First-principles data

PBE predicts that β-Si3N4 (P63/m) (started as P63/m) has an energy relative to the P31c phase of -0.24 meV/atom.